DFT results

Task: estimate the r2SCAN meta-GGA result for Nb<sub>5</sub>Te<sub>4</sub> [I4/m] (r2SCAN structure).
Answer: ballistic conductance per unit area across the (001) plane 0.402 ×10¹⁵ S/m², ballistic conductance per unit area across the (100) plane 0.272 ×10¹⁵ S/m², ballistic conductance per unit area across the (110) plane 0.273 ×10¹⁵ S/m², ballistic conductance per unit area across the (101) plane 0.387 ×10¹⁵ S/m² and ballistic conductance per unit area across the (111) plane 0.375 ×10¹⁵ S/m²

Task: estimate the HSE06 on r2SCAN geometries result for an In atom (bonded to 5 O at 2.04 to 2.23 Å) (the higher in coupling of 2 such) in amorphous InGaZnO4 of low density (4.75 g/cm³) (defect-free, quenched sample 8) (remark: such values missed their lab check, which had only other elements; a learned potential made the glass).
Answer: ¹¹⁵In NMR quadrupolar coupling parameter C_Q 201 MHz